Simulation summary

When gaseous MgCl(OSiMe3) is calculated with PBE0-D3(BJ), the dipole moment is 0.98 D, the HOMO energy is -7.70 eV, the theoretical HOMO-LUMO gap is 6.16 eV, the zero-point energy is 305.7 kJ/mol, the standard entropy at 298 K is 437 J/(mol K) and the harmonic wavenumber of the strongest infrared band is 1086 cm-1.

We ran transition-state theory with Eckart tunneling on PBE0-D3(BJ)//ωB97X-D3(BJ) on gas-phase silyl group transfer between NbCl5 and SiHCl3 producing Nb(SiCl3)Cl4 and HCl (remark: not checked against measurements) and found that its log10 of the rate constant in cm³ molecule⁻¹ s⁻¹ (100 °C, high-pressure limit) is -31.1, its log10 of the rate constant in cm³ molecule⁻¹ s⁻¹ (200 °C, high-pressure limit) is -27.7, its log10 of the rate constant in cm³ molecule⁻¹ s⁻¹ (300 °C, high-pressure limit) is -25.5 and its log10 of the rate constant in cm³ molecule⁻¹ s⁻¹ (400 °C, high-pressure limit) is -23.9.

We ran ωB97M-V//ωB97X-D3(BJ) on the gas-phase dissociative electron attachment e⁻ + MePO3H2 → CH3PO2OH⁻ + H (parent molecule: methylphosphonic acid) (remark: not checked against measurements) and found that its thermochemical threshold energy at 0 K is 0.89 eV.

When the gas-phase reaction [Y(nPr)3]2 → 2 Y(nPr)3 is calculated with a collision-limit estimate on r2SCAN-D4//PBE0-D3(BJ) (remark: not checked against measurements), the log10 of an upper bound on the high-pressure rate constant in s⁻¹ (200 °C) is -2.0, the log10 of an upper bound on the high-pressure rate constant in s⁻¹ (300 °C) is 1.7 and the log10 of an upper bound on the high-pressure rate constant in s⁻¹ (400 °C) is 4.3.

We ran optB88-vdW//rev-vdW-DF2 on Rh2Al5 [P63/mmc] (remark: not checked against measurements) and found that its harmonic free energy of formation at 200 °C is -0.733 eV/atom, its harmonic free energy of formation at 300 °C is -0.730 eV/atom and its harmonic free energy of formation at 400 °C is -0.727 eV/atom.

We ran r2SCAN on r2SCAN+rVV10 geometries on Mg substituting for Ga at the 180° domain wall on (21-30) in wurtzite GaN (array of kinks spaced 2.5 cells apart on an IDB*, wall moves as the kinks move, defect of charge -1, wall area 87 Å²/defect) (remark: not checked against measurements) and found that its barrier for the same area of wall without the defect is 1.135 eV.

We ran HSE on an N vacancy near the interface of SiO2 on Si3N4 (6.2 Å into the amorphous Si3N4 from interface 2, at a site bonded to 3 Si) (remark: one site in one model; this method missed its lab check) and found that its isotropic Si-29 hyperfine coupling of the atom with the most spin (charge state -4) is -991.5 MHz.

When the short-circuited Mo(110)/Pca2_1-Hf0.5Zr0.5O2(001)/Mo(110) heterostructure (8 cation planes thick, ordered alloy, bcc Mo strained to fit the film, abrupt single-domain model, polarization counted from cubic fluorite, with 1 O added for each outermost cation at its top interface, at the bottom electrode) is calculated with TASK on r2SCAN+rVV10 geometries (remark: the same calculation in r2SCAN+rVV10 missed its lab check; includes any change in the interface's bonding), the change in the electron barrier on polarization switching (pointing away from the electrode minus toward it) is 0.18 eV.

When the reaction [C6H6N]* + HfCp(NMe2)3 → NMe2* + [C6H6N]Hf(C5H5)(NMe2)2 (HfCp(NMe2)3 = (cyclopentadienyl)tris(dimethylamido)hafnium) at a full inhibitor layer of aniline (bound by aniline → C6H6N* + ½ H2; 5.4 per nm²), less one molecule per cell, on clean Cu(111) (1.48 nm² supercell, gas pressure 10 Pa) is calculated with transition-state theory on rev-vdW-DF2//r2SCAN+rVV10 (remark: not checked against measurements; a higher saddle may lie on the way; a surface atom is drawn up, over an unknown barrier; an inhibitor lifts off the surface, over an unknown barrier; from a constrained structure, not a true saddle; the true top may be higher; with estimated vibrations), the log10 of the net rate per site in s⁻¹, ignoring competing reactions (150 °C) is -29.1, the log10 of the net rate per site in s⁻¹, ignoring competing reactions (250 °C) is -24.0 and the log10 of the net rate per site in s⁻¹, ignoring competing reactions (350 °C) is -20.6.

We ran PBEsol ΔSCF on r2SCAN+rVV10 geometries on an F atom (bonded to 3 Mo of the surface; one of 3 alike) of reacted NF3 (split into N (on Mo) and 3 × F (on Mo)) on clean Mo(110) (adsorption density 0.89 nm⁻²) (remark: its lab check passed, but had no case like this; other products may be lower) and found that its core-level F 1s binding energy (from the Fermi level, calibrated to one measured line) is 684.80 eV.

When the reaction cyclo[C(CH2CH3)CH2CH2CHCH]* → EtCpH* + H* on Co/Si-terminated CoSi2(110) (EtCpH: 1-ethylcyclopentadiene) is calculated with harmonic transition-state theory on optB88-vdW//rev-vdW-DF2 (remark: the same calculation in rev-vdW-DF2 missed its lab check on barriers), the log10 of the forward rate constant in s⁻¹ (200 °C) is 5.1, the log10 of the forward rate constant in s⁻¹ (300 °C) is 6.4, the log10 of the forward rate constant in s⁻¹ (400 °C) is 7.3 and the log10 of the backward rate constant in s⁻¹ (300 °C, per site at unit coverages) is 6.3.

We ran r2SCAN+rVV10 on the reaction Cl* + H* → HCl(g) (recombinative desorption) at neighbouring atoms of two dimers in one row (Ge-Cl and Ge-H) on Si0.5Ge0.5(001) 2×1 surface with spectator H adatoms away from the reaction site, its in-plane lattice fixed to that of Si (−2.0% strain) (cell cross-section 2.36 nm² parallel to the surface) (remark: this method missed its lab check on barriers; a state with two lone dangling bonds may have a lower, spin-polarized form; no saddle was found; one random arrangement of the alloy) and found that its activation barrier is 2.44 eV and its overall barrier (largest rise from any state to a later one, desorption included) is 2.44 eV.

We ran LC-ωPBE-D3(BJ)/SMD//B3LYP-D4 on the aqueous oxidation of the Ge-Ge bond of Ge(OH)3-GeH3 (a cluster model of germanium) by peracetic acid (3 further explicit waters, etchant at 1 mol/L, multistep oxidation) (remark: this method missed its lab check; ωB97M-V's barriers for Ge and SiGe are far above those from measured etch rates) and found that its Gibbs energy barrier at 25 °C (largest rise from the reactants or any minimum reached first) is 142.4 kJ/mol and its log10 of the Eyring rate per bond in s⁻¹ (25 °C, 1 mol/L of etchant) is -12.2.

We ran r²SCAN on an iron dopant on a silicon site in GeSi3 [P-4m2] (ordered alloy, host site 2g (neighbors: 2 × Si, 2 × Ge, ⟨d⟩ = 2.38 Å)) (remark: may be far off, from a poor partition) and found that its Bader charge of the Fe atom (defect charge 0) is 0.32 e.

When H2 adsorbed on a full inhibitor layer of butanethiol (bound by BuSH + OH* → C4H9S* + H2O; 2.7 per nm²) on OH-terminated amorphous TiO2 (4.1 OH nm⁻²) (1.46 nm² supercell, gas pressure 10 Pa) is calculated with transition-state theory on optB88-vdW//r2SCAN+rVV10 (remark: r2SCAN+rVV10 missed its lab check on layers' densities and losses; one patch of a glass that a learned potential made), the log10 of the equilibrium fractional coverage by the intact molecule, ignoring reactions (250 °C) is -7.0.

We ran B2GP-PLYP-D3(BJ)//ωB97X-D3(BJ) on gaseous Mo(NtBu)(NMe2)2 (name: (tert-butylimido)bis(dimethylamido)molybdenum) (remark: a ground state's spin is unsure) and found that its electronic energy of the triplet relative to the singlet is 0.35 eV.

When a pair made of a magnesium dopant on a zinc site and an oxygen-site vacancy in IGZO [P2/m] (ordered-cation model, O site with local environment In×3, Zn×1, mean 2.12 Å, N↑ − N↓ equivalent to 0 μB at q = +2 and 1 μB at q = +1) is calculated with DD-r2SCAN (remark: one charge is never the lowest (negative U); the pair isn't bound at some charges; such values missed their lab check), the vertical photoionization energy (electron release from charge +1) is 1.99 eV and the vertical emission energy if radiative (hole capture at charge +1) is 2.09 eV.

We ran scalar-relativistic r2SCAN on the Si–Se pair (neutral atoms, isolated) (lowest state found, impact parameter b = 0, vs. Ecm) (remark: not checked against measurements) and found that its distance of closest approach (at 1 eV) is 1.573 Å, its distance of closest approach (at 3 eV) is 1.527 Å, its distance of closest approach (at 10 eV) is 1.411 Å, its distance of closest approach (at 30 eV) is 1.227 Å, its distance of closest approach (at 100 eV) is 0.950 Å and its distance of closest approach (at 300 eV) is 0.711 Å.

We ran HSE on a molybdenum interstitial defect in cubic cerium dioxide (remark: a lower state may be missing; a charge may not be stable; this method missed its lab check on levels) and found that its zero phonon line (hole capture at charge +3) is 1.87 eV, its relaxation energy (hole capture at charge +3) is 0.62 eV, its mean phonon energy (hole capture at charge +3) is 56 meV, its lower bound on the Huang Rhys factor (hole capture at charge +3) is 11.2, its classical barrier to nonradiative capture (hole capture at charge +3) is 0.62 eV and its emission peak if radiative (hole capture at charge +3) is 1.25 eV.

We ran GGA-PBEsol on Y/F co-substituted anatase TiO2 with 1 Y on the Ti sublattice and 1 F on the O sublattice per 8 f.u. (lowest-energy configuration in the search, zero-stress geometry, symmetry P1, a ≤ b along the parent anatase axes, single-domain crystal at constant strain, 0 K) (remark: the same calculation in r2SCAN+rVV10 missed its lab check; a very soft mode makes the permittivity uncertain along one axis; functionals disagree over twofold along one direction; functionals give different space groups; the cell is polar, so this may be a frozen ferroelectric's response) and found that its mean static permittivity is 159, its static permittivity along a is 46.4, its static permittivity along b is 405 and its static permittivity along c is 25.3.

We ran r²SCAN on an O atom (bonded to 2 In and 2 Zn; to 2 In and 3 Zn without the defect; 2.92 Å from the defect) at an O vacancy (charge +2; the missing O was bonded to 1 In and 3 Zn; nearest metals Zn at 2.0 Å, Zn at 2.2 Å, Zn at 2.5 Å, In at 2.6 Å and Zn at 3.4 Å) in amorphous indium zinc oxide with an atomic In:Zn ratio of 1:1 (remark: not checked against measurements; a learned potential made the glass; without the cell's charged background, about 0.2 eV higher per unit of positive charge; with the core hole its sign may differ) and found that its initial-state O 1s binding-energy shift (relative to its element's mean in the defect-free film) is 0.18 eV and its initial-state O 1s binding-energy shift (relative to the same atom without the defect) is 0.08 eV.

We ran a mean-field microkinetic model on rev-vdW-DF2 (worse than guessing on published processes) on thermal ALD of Ru on Ru(0001) using Ru(Me-amd)2(CO)2 and O2 (doses: 10 Pa for 2 s then 100 Pa for 10 s, with 5 s purges, Me-amd: N,N'-dimethylacetamidinate) (remark: this model missed its lab check; the model has no sink for the precursor's carbon, so any that stays limits growth; rests on which adsorbates are assumed to crowd each other; the precursor may go on decomposing, so the real window may end far lower; the film may be impure) and found that its lowest temperature of the ALD window (scanned from 50 to 400 °C) is 225 °C.

When thermal ALD of Mo3Si on Si-terminated Mo3Si(110) from MoI4, then SiH2Cl2 (doses: 10 Pa for 2 s then 100 Pa for 10 s, with 5 s purges) is calculated with a mean-field microkinetic model on RPBE//rev-vdW-DF2 (worse than guessing on published processes) (remark: this model missed its lab check; growth from the precursor alone may be false; some by-products' volatility is assumed; unlimited, CVD-like growth from an endless supply of gas, off the film's composition), the net Mo growth per cycle (300 °C) is 1400 atoms/nm², the net Si growth per cycle (300 °C) is 2800 atoms/nm², the net Mo growth per cycle (400 °C) is 16000 atoms/nm² and the net Si growth per cycle (400 °C) is 33000 atoms/nm².

When gaseous TeEt2 (name: diethyltellurium) is calculated with r2SCAN-D4//ωB97X-D3(BJ) (remark: not checked against measurements), the vertical ionization energy is 7.52 eV and the adiabatic ionization energy is 7.49 eV.

We ran ωB97M-V without VV10//ωB97X-D3(BJ) on gaseous TaF (name: tantalum monofluoride) and found that its dipole moment is 1.43 D.

We ran r2SCAN-D4//PBE0-D3(BJ) on the gas-phase reaction [MoBr5]2 → 2 MoBr5 (remark: not checked against measurements; a ground state's spin is unsure) and found that its dissociation enthalpy at 298 K is 44.5 kJ/mol.

When the gas-phase dissociative ionization e⁻ + IrOF2 → IrOF⁺ + F + 2 e⁻ is calculated with ωB97M-V//ωB97X-D3(BJ) (remark: not checked against measurements), the thermochemical threshold energy at 0 K is 13.84 eV.

We ran rev-vdW-DF2//r2SCAN+rVV10 on the reaction H(surface) + HI(g) → I(surface) + H2(g) on H-passivated Ge(111) (one H per top Ge atom) in which 0.8 H/nm² have been swapped for I (simulation cell with a 1.25 nm² cross-section parallel to the surface) (remark: r2SCAN+rVV10 missed its lab check on metals) and found that its mean reaction energy (from zero up to this coverage) is -1.09 eV.

When C2H2O3²⁻ in aqueous solution (singlet; ligand, in any protonation state: glycolate) is calculated with ωB97M-V/SMD//B3LYP-D4 with 12 explicit outer waters, the mean total intrinsic atomic orbital charge on the outer waters is -0.74 e.

We ran ωB97M(2) with measured sublimation enthalpies and rev-vdW-DF2's formation energy of the solid on the reaction Pt(CH3)2(cod)(g) + SiCl4(g) → PtSi(s) + 2 CH2CHCCH(g) + 2 CH3(g) + 4 HCl(g) (cod: 1,5-cyclooctadiene) (remark: the same calculation in ωB97M-V missed its lab check) and found that its reaction enthalpy at 298 K is 9.73 eV.

We ran RPBE at r2SCAN's lattice on Mg on Si's site next to Ti on Si's site in beta-Si3N4 [P63/m] (charge -2, C1 symmetry, local vibrational mode: the 3rd highest of 4, mostly of atoms other than the defect's Mg) (remark: may lie within the host's longitudinal optical band) and found that its harmonic wavenumber is 1133 cm-1.

When the gas-phase ligand exchange Rh(C2H4)2Cp + Al(CH3)3 → Rh(C2H4)2(CH3) + Al(CH3)2Cp is calculated with transition-state theory with Eckart tunneling on ωB97M-V//ωB97X-D3(BJ) (remark: not checked against measurements), the log10 of the reaction probability per collision (100 °C, high-pressure limit) is -19.1, the log10 of the reaction probability per collision (200 °C, high-pressure limit) is -16.6, the log10 of the reaction probability per collision (300 °C, high-pressure limit) is -14.9 and the log10 of the reaction probability per collision (400 °C, high-pressure limit) is -13.7.